{"formula": "clean (111) surface of copper in comparison with amorphous HfO2 bearing 6.7 OH per square nanometer", "case": "initial uptake of pentakis(dimethylamido)tantalum with no inhibitor, precursor partial pressure 10 Pa", "xc": "transition-state theory on rev-vdW-DF2//r2SCAN+rVV10 (no better than guessing on published processes)", "remark": "this method missed its lab check on sticking probabilities; first steps on ideal surfaces, not a film's selectivity; one patch of a glass that a learned potential made; this approach missed its lab check on selectivity; uptake on Cu(111) may be too high; uptake on HfO2 may be too high", "log10 of the uptake rate ratio of Cu(111) to HfO2 at 150 °C": -0.9, "log10 of the uptake rate ratio of Cu(111) to HfO2 at 250 °C": -1.8, "log10 of the uptake rate ratio of Cu(111) to HfO2 at 350 °C": -2.2}